Simulation summary

Formula & System & Method & Remark & Result \\
\hline
SiH$_3$I* dissociation to SiH$_3$* + I* on Si-terminated IrSi(011) (cell axes ordered b < a < c) & - & r2SCAN+rVV10//rev-vdW-DF2 & not checked against measurements & reaction energy (each species adsorbed separately) -1.89 eV \\
pristine Ru(0001) & reaction Ru(chd)(CO)3 → Ru(chd)(CO)2* + CO* (Ru(chd)(CO)3 = tricarbonyl(1,3-cyclohexadiene)ruthenium) at a full inhibitor layer of trimethoxy(propyl)silane (bound by Si(nPr)(OMe)3 → SiC6H15O3* + ½ H2; 1.9 per nm²), less one molecule per cell,, 1.57 nm² cell & rev-vdW-DF2//r2SCAN+rVV10 & not checked against measurements & reaction energy (from the separated reactants to the adsorbed products) -3.83 eV \\
amorphous SiO$_2$ surface with an OH density of 4.1 nm⁻² & reaction O-H* + O-MoOCl3* → (O)2MoOCl2* + HCl (later ligand exchange; following O-H* + MoOCl4 → O-MoOCl3* + HCl; the grafted Mo is bonded to one O and one OH of the surface), 1.45 nm² cell & ωB97M-V//r2SCAN+rVV10 & not checked against measurements; one patch of a glass that a learned potential made & reaction energy (to the separated products) 0.62 eV; reaction energy (to the adsorbed products, before desorption) 0.38 eV; desorption energy of the gaseous product 0.24 eV \\
the reaction IrCl3* + AlH2* → AlH2Cl* + IrCl2* on Ir(111) & - & optB88-vdW//rev-vdW-DF2 & this method puts whole depositions too far uphill; a bond is so stretched that an adsorbate may be little more than its pieces & reaction energy (each species adsorbed separately) -1.34 eV \\
H transfer to the surface, AlH$_2$(N(CH$_3$)$_3$)* → AlH(N(CH$_3$)$_3$)* + H*, on Co(0001) & - & optB88-vdW//rev-vdW-DF2 & this method puts whole depositions too far uphill & reaction energy (each species adsorbed separately) -0.09 eV \\
splitting of chemisorbed CH$_3$CHCHC into adsorbed CH$_2$CHCHC and a hydrogen adatom on Al-terminated θ-CuAl$_2$(001) & - & optB88-vdW//rev-vdW-DF2 & not checked against measurements & reaction energy (each species adsorbed separately) 0.17 eV \\
the reaction CH2NH* → CH2N* + H* on Si-terminated ZrSi2(021) (axes c < a < b) & - & RPBE//rev-vdW-DF2 & not checked against measurements & reaction energy (each species adsorbed separately) -0.22 eV \\
SiHI(ads) → SiI(ads) + H(ads) on Si-terminated Mo$_5$Si$_3$(110) & - & r2SCAN+rVV10//rev-vdW-DF2 & not checked against measurements & reaction energy (each species adsorbed separately) -0.31 eV \\